Calculated properties

## Hf3Nb2Fe5Sb5 in Imm2
r2SCAN results
density: 9.68 g/cm³
cohesive energy: 4.83 eV/atom
states at Fermi level: 0.61 per eV per atom